Al3N2As (space group Imm2), (100) surface, 9.9 Å film
functional: r2SCAN+SOC
electron affinity: 3.6 eV

corundum-type In2O3(0001) slab, slab thickness = 7.4 Å
functional: PBE
electron affinity: 5.1 eV
lab value: In2O3 (Ia-3): electron affinity 4.5 eV

tetragonal LiInO2(001) slab, slab thickness = 4.6 Å
functional: PBE
electron affinity: 4.5 eV

ZnSe, (10-10) film, about 10 Å thick
functional: r2SCAN
electron affinity: 3.8 eV

Ge2NBr (space group Pmn21), two-dimensional crystal, 2 ML
functional: LDA
electron affinity: 4.6 eV

ZnSiN2 (space group R3m), (11-20) surface, 6.1 Å film
functional: HSE06@PBE
electron affinity: 3.8 eV

InAl3AsBi3 (space group Cm), (010) surface, 8.9 Å film
functional: r2SCAN+rVV10
electron affinity: 3.9 eV

H5As3O10 (space group P-1), two-dimensional crystal, 1 layer thick
functional: HSE06@PBE
electron affinity: 3.9 eV